Calculations on LuO7ScSi2 (space group C2) (+0.8% biaxial strain in the (010) plane) with PBEsol yield an energy difference ΔE with respect to the unstrained lattice of 1.146 meV/atom and a mean in-plane stress (negative in compression) of 2.154 GPa.
With LDA, we obtain for CuInSSe (space group I2_12_12_1) a d_max from Se to its first coordination shell of 2.574 Å.
With MACE-MPA-0 (machine-learned potential), we obtain for HfMoO7Sr3 (space group I4mm) (remark: without LO-TO splitting) a highest-frequency Γ mode without LO–TO splitting of 637 1/cm.
Calculations on Al3PAs2 (space group Imm2) with PBE yield a hole effective mass (harmonic mean over directions) of 0.268 m_e, a G_Hill of 42.19 GPa and an aggregate Young's modulus Y (VRH) of 106.0 GPa.
With WC, we obtain for NbMoCN (space group R3m) an average DOS within approximately ±0.2 eV of the Fermi level of 0.389 states/eV per atom and a Fermi-surface average of vF of 5.231 10⁵ m/s.
With PBEsol, we obtain for HfNbO6Pb2 (space group P4/mmm) (-1.2% biaxial strain in the (110) plane) a calculated band gap of 0.00 eV.
With r2SCAN, we obtain for CaMnO3 (space group Pnma) (no spin) an atomic volume of 10.1 A^3/atom.
With PBE, we obtain for a two-dimensional crystal of SSeW a unit-cell parameter a of 3.253 Å, an average nearest-neighbor distance of 2.465 Å and a vertical distance between the top and bottom atoms of 3.250 Å.